DFT results

HSE gives orthorhombic Ga₂AsSb(010) surface [Pmn2₁] (16.7 Å film) a mean distance to the nearest neighbour of 2.506 Å, a distance between the film's outermost nuclei of 15.18 Å and a shortest distance between two atoms of 2.436 Å. PBEsol+DMFT predicts that monoclinic PtCo₂Ir₂Al₅ [Cm] (remark: doubtful: the cells may differ in a second way, such as a distortion that only some of them made, so their differences needn't come from the stated change) has a largest lasting moment of a d shell in the paramagnet of 0.251 μB and a mass enhancement of the quasiparticles of 1.341. r²SCAN gives a neutral vacant manganese site (VMn) (site 2 of 5) in trigonal TaMn₃ [P3m1] (36-atom cell) (remark: not the ground state; doubtful) a mean outward shift of the defect site's first shell of neighbours of -0.092 Å and a largest shift of a host atom of 0.125 Å. CHGNet 0.3.0 (machine-learned potential) predicts that tetragonal PtAg [P4/nmm] has a volume of 16.7 Å³/atom. r2SCAN+rVV10 gives monoclinic Rb₂HOBr(010) surface [P2₁/m] (4.4 Å film) a surface energy of 0.29 J/m2. SOGGA predicts that a neutral titanium self-interstitial (Tiᵢ) in cubic Ba₂ZrTiO₆ [Fm-3m] (30-atom cell, from the pure elements) (remark: doubtful: it includes the strain energy of another functional's geometry) has a defect formation energy of 4.15 eV. GGA-PBEsol predicts that tetragonal Ag₂HgGeTe₄(100) surface [I-42m] (12.7 Å film) has a surface energy of 0.39 J/m2. HSE gives orthorhombic Zr₄Co(010) surface [Ibam] (18.9 Å film) (remark: doubtful: it includes the strain energy of another functional's geometry) a surface energy of 1.58 J/m2. HSE gives chlorine on the sulfur site (ClS) (site 5 of 5) in trigonal HgZn₅S₅Se [P3m1] (1 in 20) a calculated widest gap near the Fermi level of 1.696 eV and a calculated gap between filled and empty levels of 0.000 eV. r2SCAN+rVV10 predicts that iron on the palladium site (FePd) in trigonal Pd₂In₃ [P-3m1] (1 in 12) (remark: doubtful) has a density of states within about 0.4 eV of the Fermi level of 0.321 states/eV per atom. GGA-PBEsol predicts that a slab model of the (001) surface of Ir₂O₂F₃ (about 11 Å thick (on the ordered crystal's own axes)) has a calculated band gap of 0.00 eV. PET-MAD-S 1.6 (machine-learned potential) gives sulfur on the boron site (SB) in AlB2-type magnesium diboride [P6/mmm] (1 in 48) a substitution energy of -0.42 eV. GGA-PBEsol gives the (100) surface of HgGeSe [Pmn21] (7.8 Å film) an ionization energy of 4.71 eV. DFT-LDA predicts that a neutral Zn vacancy in Sc4RhZnGa2 [R-3m] (32-atom cell, from the pure elements) (remark: doubtful: it includes the strain energy of another functional's geometry) has a defect formation energy of 1.58 eV. r²SCAN gives lead on the sodium site (PbNa) (next to 3 As, 1 Li and 2 Na) in monoclinic Cs₂Na₃LiAs₂ [Pm] (1 in 12) a substitution energy of 0.85 eV. r²SCAN predicts that a neutral vacant calcium site (VCa) (next to 9 Ca and 3 La) in rhombohedral Ca₄La [R-3m] (35-atom cell, Ca-rich) has a defect formation energy of 1.25 eV. AM05 gives mercury on the indium site (HgIn) (site 3 of 5) in monoclinic In₅N₃P₂ [Cm] (1 in 15) (remark: doubtful: it includes the strain energy of another functional's geometry) a substitution energy of 0.79 eV. r²SCAN predicts that cubic Mn₁₂Ge₂SnSi [Fm-3] has a volume of 15.2 Å³/atom. HSE gives manganese on the titanium site (MnTi) in orthorhombic TiRhAs [Pnma] (1 in 8) (remark: doubtful: it includes the strain energy of another functional's geometry) a substitution energy of 1.71 eV. GGA-PBEsol predicts that orthorhombic Hf₂Ag₇Au [Amm2] (remark: doubtful: it relaxed to a cell whose proportions differ from the given one's by over 8%) has an energy of formation of -0.02 eV/atom. DFT-LDA gives hexagonal SrRh₂ [P6₃/mmc] (remark: doubtful: it includes the strain energy of another functional's geometry) an energy of formation of -0.28 eV/atom. GGA-PBEsol gives monoclinic Cs₂GeSeTe [P2₁/m] an energy of formation of -0.76 eV/atom. r²SCAN predicts that tetragonal RuCo₄Si₅(101) surface [P4/mmm] (11.1 Å film) has a net moment of 0.27 μB/atom. PET-OMAD-S (machine-learned potential) predicts that the (10-10) surface of Sc6MoAs2 [P-62m] (18.8 Å film) has a surface energy of 1.04 J/m2.